[DFT-PBEsol] Cu5Se2O [P21/m]: unit-cell edge length a = 3.838 angstrom, lattice parameter b = 11.51 angstrom, c = 6.095 angstrom
[r2SCAN+rVV10] rhombohedral BaB₂VO₆ [R3̄]: largest single-site spin moment (m_max) = 0.886 Bohr magnetons
[PET-MAD-S 1.6 (machine-learned potential)] BaCa7Pb16 [Pm]: θD^el = 111.4 K
[DFT-HSE06] orthorhombic Co₂Pt₇ [Fmmm] (remark: doubtful: it includes the strain energy of another functional's geometry): E_form = -0.34 eV atom⁻¹
[MACE-MPA-0 (machine-learned potential)] tetragonal Pd₅HgAs [P4/mmm], neutral native Hg interstitial (Hgᵢ), relative to the pure elements, supercell of 28 atoms: formation energy = 1.88 eV
[DFT-PBEsol] orthorhombic Pd₃Au₃Cu₂(100) surface [Immm], film thickness 3.9 Å: density of states N(E) averaged over approximately EF ± 0.2 eV = 0.660 states/eV per atom
[DFT-r2SCAN] orthorhombic TiCo₃Al₂(010) surface [Cmmm], film thickness 6.1 Å: calculated E_gap = 0.00 eV
[PBEsol+SOC] orthorhombic UWC₂(100) surface [Pnma], film thickness 11.2 Å: density of states N(E) averaged over approximately EF ± 0.2 eV = 1.294 states/eV per atom